DFT results

Task: estimate the r²SCAN result for the cesium rubidium iridium oxide Cs₃Rb₂IrO₆ in C2/m.
Answer: Ir–O nearest-neighbor distance 1.91 Å, Cs–O nearest-neighbor distance 2.83 Å and Rb–O nearest-neighbor distance 2.85 Å

Task: estimate the r²SCAN result for the thallium ruthenium oxide Tl₆RuO₆ in R3̄.
Answer: Ru–O nearest-neighbor distance 1.95 Å and Tl–O nearest-neighbor distance 2.45 Å

Q: What does r²SCAN+rVV10 give for PaICl6 in P-1?
A: The Pa–Cl nearest-neighbor distance is 2.50 Å and the I–Cl nearest-neighbor distance is 2.56 Å.

Task: estimate the r²SCAN result for the lithium europium magnesium germanide Li₂EuMg₂Ge₂ in R3̄m.
Answer: Li–Ge nearest-neighbor distance 2.60 Å, Mg–Ge nearest-neighbor distance 2.81 Å and Eu–Mg nearest-neighbor distance 3.31 Å

Q: What does r²SCAN give for the zinc niobium selenide ZnNb₄Se₈ in P6₃/mmc?
A: The Nb–Se nearest-neighbor distance is 2.57 Å and the Zn–Se nearest-neighbor distance is 2.62 Å.

Task: estimate the r²SCAN result for Mg₃Al₁₁ intermetallic in Immm.
Answer: minimum Al–Al interatomic distance 2.65 Å and Mg–Al nearest-neighbor distance 2.90 Å

Task: estimate the r²SCAN+rVV10 result for the rubidium thorium plutonium selenide Rb₃Th₂PuSe₆ in C2/m.
Answer: Th–Se nearest-neighbor distance 2.96 Å, Pu–Se nearest-neighbor distance 3.00 Å and Rb–Se nearest-neighbor distance 3.38 Å

Task: estimate the r²SCAN result for ZrRhIn₂ intermetallic in Cmcm.
Answer: Zr–Rh nearest-neighbor distance 2.68 Å and Rh–In nearest-neighbor distance 2.76 Å

Task: estimate the r²SCAN+rVV10 result for the scandium indium chloride ScInCl₄ in Pbcn.
Answer: Sc–Cl nearest-neighbor distance 2.42 Å and In–Cl nearest-neighbor distance 2.97 Å

Q: What does r²SCAN give for La₃Ru₂Pd intermetallic in P4/mmm?
A: The La–Ru nearest-neighbor distance is 3.06 Å and the La–Pd nearest-neighbor distance is 3.18 Å.

Q: What does r²SCAN+rVV10 give for the cesium calcium chloride Cs₄Ca₃Cl₁₀ in I4/mmm?
A: The Ca–Cl nearest-neighbor distance is 2.68 Å and the Cs–Cl nearest-neighbor distance is 3.41 Å.

Q: What does r²SCAN give for Ca(HF₂)F in Cmce?
A: The H–F nearest-neighbor distance is 1.14 Å and the Ca–F nearest-neighbor distance is 2.26 Å.